Simulation summary

crystal; case; method; remark; desorption energy of the etch product [eV]
defective α-AlF3(01-12) surface with one AlF3 added as an ad-unit; reaction Al(tfac)2* + F* → AlF(tfac)2(g) (tfac = trifluoroacetylacetonate) at the added Al atom (originally bonded to 5 F), surface unit cell of 1.92 nm²; ωB97M-V//r²SCAN+rVV10; not checked against measurements; 3.89
fluorinated monoclinic ZrO2(-111), with 18.0 F per nm²; "reaction Zr(hfac)4* → Zr vacancy + Zr(hfac)4(g) at a top Zr atom (originally bonded to 6 F; already out on the surface, 6.4 Å from its lattice site), in a rebuilt form of the surface, 1.33 nm² cell"; rev-vdW-DF2//r²SCAN+rVV10; "not checked against measurements; crowded by its periodic images; the last uptake includes an O atom's return to its site; the surface has many rebuilt forms, and lower ones may exist; the surface is metastable, as it has a lower form"; 1.77